Calculated properties

1. BN (F-43m), C on B's site next to interstitial H, charge -1, spin 1/2, about Cs symmetry, nucleus: B with 4 N at 1.53 to 1.57 Å, 2.21 Å from the atom with the most spin, mean of 2 alike: HSE06 (remark: this charge is never the stable one; in a test radical the isotropic part was over 25% off the all-electron value) smallest-magnitude ¹¹B A-tensor principal component 4.48 MHz, intermediate-magnitude principal value of A(¹¹B) 5.42 MHz, largest-magnitude principal value of the ¹¹B hyperfine tensor 8.87 MHz, core spin-polarisation contribution to the ¹¹B Fermi contact term -0.04 MHz